First-principles data

formula	symmetry	method	energy of mixing from NiAl and CoAl in the Pm-3m structure [meV/atom]
Co-Ni-Al compound CoNiAl₂	P4/mmm	PET-OMat-S (machine-learned potential)	16.55